First-principles data

1. Ge(100)(2×1) with two H atoms per dimer (one on each Ge), etch step (*Ge)2(*GeH)GeF + HF(g) + H2O(g) → (*Ge)2GeF2 + *GeH2 + H2O(g) (HF breaking the Ge-Ge dimer bond, with H2O as the proton's relay), 1.28 nm² cell: transition-state theory on HSE06-D3(BJ)//r²SCAN+rVV10 with a ωB97M-V cluster correction (remark: r2SCAN+rVV10 missed its lab check on barriers) log10 of the rate constant of crossing the barrier in s⁻¹ (from the adsorbed state, 25 °C) -10.6, log10 of the rate constant of crossing the barrier in s⁻¹ (from the adsorbed state, 250 °C) -1.2, log10 of the rate constant of crossing the barrier in s⁻¹ (from the adsorbed state, 600 °C) 3.8
2. clean Si(001)-2×1 with its top two layers of Ge, reaction Ge2H6(g) → GeH3* + GeH3* (dissociative adsorption; the two halves go to facing atoms of two dimer rows) at whichever two nearby dimer atoms give the lowest path (bare Ge and bare Ge), 2.36 nm² cell: transition-state theory on HSE06-D3(BJ)//r²SCAN+rVV10 (remark: r2SCAN+rVV10 missed its lab check on barriers) log10 of the rate constant of crossing the barrier in s⁻¹ (from the adsorbed state, 800 °C) 9.1, log10 of the rate constant of crossing the barrier in s⁻¹ (from the adsorbed state, 1000 °C) 9.6
3. H/Si(001)-(2×1), H-covered everywhere but the reaction site, reaction SiHCl3(g) → SiCl3* + H* (dissociative adsorption) at the two atoms of one dimer (bare Si and bare Si), 2.36 nm² cell: transition-state theory on r²SCAN+rVV10 (remark: this method missed its lab check on barriers) log10 of the rate constant of crossing the barrier in s⁻¹ (from the adsorbed state, 800 °C) 10.5, log10 of the rate constant of crossing the barrier in s⁻¹ (from the adsorbed state, 1000 °C) 10.7
4. SiO2(101) surface (α-cristobalite) bearing 4.9 OH/nm² as single silanols, reaction Al-O-H* + HfCl4 → Al-O-HfCl3* + HCl (next cycle's ligand exchange; following O-H* + AlMe3 → O-AlMe2* + CH4 and then O-AlMe2* + H2O → O-AlMe(OH)* + CH4 and then O-AlMe(OH)* + H2O → O-Al(OH)2* + CH4; the grafted Al is bonded to one O and one OH of the surface), 1.63 nm² cell: transition-state theory on ωB97M-V//r²SCAN+rVV10 (remark: r2SCAN+rVV10 missed its lab check on barriers; the products lie above the transition state) log10 of the rate constant of crossing the barrier in s⁻¹ (from the adsorbed state, 100 °C) 0.2, log10 of the rate constant of crossing the barrier in s⁻¹ (from the adsorbed state, 200 °C) 3.0, log10 of the rate constant of crossing the barrier in s⁻¹ (from the adsorbed state, 300 °C) 4.9, log10 of the rate constant of crossing the barrier in s⁻¹ (from the adsorbed state, 400 °C) 6.1
5. α-Al2O3(0001), hydroxylated, 15.3 bridging OH groups/nm², reaction O-H* + AlMe3 → O-AlMe2* + CH4 (first ligand exchange), 1.37 nm² cell: transition-state theory on HSE06-D3(BJ)//r²SCAN+rVV10 (remark: r2SCAN+rVV10 missed its lab check on barriers) log10 of the rate constant of crossing the barrier in s⁻¹ (from the adsorbed state, 100 °C) 2.5, log10 of the rate constant of crossing the barrier in s⁻¹ (from the adsorbed state, 200 °C) 4.6, log10 of the rate constant of crossing the barrier in s⁻¹ (from the adsorbed state, 300 °C) 6.0, log10 of the rate constant of crossing the barrier in s⁻¹ (from the adsorbed state, 400 °C) 7.0
6. β-Si3N4(0001) surface with 6.0 NH2/nm² and 6.0 NH/nm², reaction N-Hf(NEtMe)3* + NH3 → N-Hf(NH2)(NEtMe)2* + HNEtMe (co-reactant's ligand exchange; following N-H* + Hf(NEtMe)4 → N-Hf(NEtMe)3* + HNEtMe; the grafted Hf is bonded to one NH and one NH2 of the surface), 1.50 nm² cell: transition-state theory on ωB97M-V//r²SCAN+rVV10 (remark: r2SCAN+rVV10 missed its lab check on barriers) log10 of the rate constant of crossing the barrier in s⁻¹ (from the adsorbed state, 300 °C) 5.2, log10 of the rate constant of crossing the barrier in s⁻¹ (from the adsorbed state, 400 °C) 6.4